Simulation summary

Q: What does DFT-PBEsol give for MgCd3O4 (magnesium cadmium oxide) (Cmmm)?
A: The mean atomic volume is 12.1 Å³/atom.

Q: What does r2SCAN+D3(BJ) give for Sb2SSe2 (R3m)?
A: The E_form is -0.27 eV/atom.

Task: estimate the DFT-HSE06 result for a slab cut parallel to the (001) plane of CaCrO3 (calcium chromium oxide) (about 8 Å thick) (remark: not the ground state; doubtful).
Answer: electron affinity 5.67 eV

Q: What does DFT-HSE06 give for the (110) delta-LiAlO2 surface (9.6 Å film)?
A: The electron affinity is 1.53 eV.